r2SCAN+U and HSE06 run on Ca2CrRuO6 (P2_1/c, No. 14) finished: maximum polar LO phonon wavenumber = 772 cm-1
HSE06+SOC run on In4B6O15 (R3, No. 146), conduction electrons finished: Seebeck coefficient (1e+18 cm⁻³ doping, 600 K) = -506 uV/K, Seebeck coefficient (1e+19 cm⁻³ doping, 600 K) = -310 uV/K, Seebeck coefficient (1e+20 cm⁻³ doping, 600 K) = -133 uV/K